Computed values

LiAlSiS4 (space group Pc) | time-dependent r²SCAN | main peak position of the TDDFT energy-loss function 18.8 eV
Ca2TeBr2 (space group R3m) | r²SCAN with the gap of HSE06, with independent particles | film extinction coefficient at 193 nm 0.99 | film refractive index at 193 nm 2.44
Bi2P3N7 (space group P-42_1m) | r2SCAN | volume 12.2 A^3/atom
Mg2HfB6 (space group R-3m) | r2SCAN | ΔH_f -0.43 eV per atom